r2SCAN+U gives AlCrO$_6$U [#163] an in-plane (ab) hole effective mass of 5.4 m0 and a m$_h$* (∥ c) of 4.1 m0. r2SCAN+rVV10 gives KCeCl5 [C2/c] a m$_h$* along b of 4.0 m0, a valence-band hole effective mass at an angle of 4° to a of 5.4 m0 and an effective mass of holes at 4° to the ab-plane normal of 22 m0. r2SCAN+U gives Co$_2$CuLi$_2$O$_6$ [#12] a m$_h$* along b of 4.2 m0, a hole eff. mass (11° from [101]) of 5.9 m0 and a hole eff. mass (13° from [10−1]) of 16 m0. r²SCAN gives Li3IrH6 [Pnma] a m$_h$* along b of 3.3 m0, a hole effective mass along a of 8.6 m0 and a m$_h$* (∥ c) of 15 m0.